DFT results

gallium(III) nitride, $\mathrm{Cu_{Ga}}$, charge +1, spin 3/2, about C3v symmetry, nucleus: Cu with 4 N at 1.96 Å, part of the defect and with the most spin by DD-PBE0 on HSE06 geometries (remark: not checked against measurements) → C$_Q$(⁶³Cu) -4.27 MHz
silicon, $\mathrm{Cu_{Si}}$, charge 0, spin 1/2, about Cs symmetry, nucleus: Cu with 4 Si at 2.28 to 2.37 Å, part of the defect, 2.37 Å from the atom with the most spin by HSE (remark: not checked against measurements; not the lowest state that a search found; not HSE06's ground state; may be spin-contaminated; sensitive to the k-mesh; rough, as it's sensitive to the k-mesh) → C$_Q$(⁶³Cu) 45.3 MHz, EFG asymmetry parameter η 0.44
α-quartz silicon dioxide [P3$_2$21], $\mathrm{B_{Si}}$–$\mathrm{Cu_{i}}$, charge +1, spin 1/2, about C1 symmetry, nucleus: Cu with 3 O at 1.84 to 2.00 Å and 1 B at 2.53 Å, part of the defect and with the most spin by HSE (remark: not checked against measurements) → C$_Q$(⁶³Cu) 82.2 MHz, EFG asymmetry parameter η 0.55
sinoite (disilicon dinitride oxide), $\mathrm{Cu_{Si}}$, charge -1, spin 1, about C1 symmetry, nucleus: Cu with 1 O at 1.82 Å and 3 N at 1.87 to 1.91 Å, part of the defect and with the most spin by r²SCAN on HSE06 geometries (remark: not checked against measurements) → C$_Q$(⁶³Cu) -47.4 MHz